* Ga₃AsSb₂ (P3m1, no. 156), substitutional Se impurity at the As site, 1 in 4: PBE+D3(BJ) density of states within about 0.4 eV of the Fermi level 0.119 states/eV per atom
* SnSi4C5 (I-4), neutral C-on-Si antisite, 40-atom cell: r²SCAN mean outward shift of the defect site's first shell of neighbours -0.207 Å, largest shift of a host atom 0.214 Å